MnCoP [F-43m], double counting: fixed, kelvin: 600; PBEsol+DMFT at 600 K with a fixed double counting, paramagnetic; DMFT bandgap Eg in the PM phase: 0.0 eV; largest PM-state long-lived site magnetic moment along one axis calculated with DMFT: 3.0 μB; largest instantaneous local magnetic moment along one axis from DMFT: 3.33 μB
LiBeP [P4/nmm]; HSE; computed Eg: 1.76 eV